Calculated properties

* Ga2SnBi2(101) (space group #139), 3.7 Å thick: HSE06 (remark: doubtful: it includes the strain energy of another functional's geometry) surface energy γ 0.44 J m-2
* Y2PdGe(100) (space group #11), 10.8 Å thick: optB88-vdW (remark: doubtful: it includes the strain energy of another functional's geometry) surface energy γ 1.08 J m-2
* BaRhAg2In4(11-20) (space group #166), 9.2 Å thick: r²SCAN surface energy γ 0.66 J m-2
* SnGe2Te6(110) (space group #15), 8.7 Å thick: r²SCAN surface energy γ 0.19 J m-2